Computed values

Formula & Case & Theory & Remark & ²⁹Si a_iso [MHz] & b(²⁹Si) (A∥ = a + 2b) [MHz] \\
\hline
diamond cubic elemental silicon & C–C complex (C_i–C_i), charge -1, spin 1/2, about Cs symmetry, nucleus: Si with 4 Si at 2.32 to 2.36 Å, 3.43 Å from the atom with the most spin, mean of 2 alike & PBEsol on HSE06 geometries & the isotropic part lacks core polarization & -44.6 & -5.63 \\